formula; symmetry; system; method; remark; S at carrier concentration 1e+18 cm⁻³ and T = 300 K [μV K⁻¹]; S at carrier concentration 1e+19 cm⁻³ and T = 300 K [μV K⁻¹]; S at carrier concentration 1e+20 cm⁻³ and T = 300 K [μV K⁻¹]; S at carrier concentration 1e+21 cm⁻³ and T = 300 K [μV K⁻¹]
Ca4GeS5; I4; n-type carriers; r2SCAN+SOC; -; -508; -313; -138; -29
Ba4AsPO; Cmcm; positive charge carriers (holes); HSE06+SOC; -; 410; 223; 103; 56
Mg6Sn2Si; Immm; n-type carriers; r2SCAN+SOC; The undoped crystal's own electrons and holes change the coefficient by 10 μV/K or more up to 10¹⁸ per cm³ at 300 K, up to 10¹⁹ at 600 K and up to 10²⁰ at 900 K, and the second set's often at heavier doping and lower temperature too. Those values hang on the gap, and on giving electrons and holes the same relaxation time. r2SCAN usually makes a gap too narrow. HSE06 gives these bands a gap of 0.26 eV; -451; -300; -152; -41
Hg3Te2Cl2; I213; n-type carriers; HSE06+SOC; -; -518; -321; -140; -37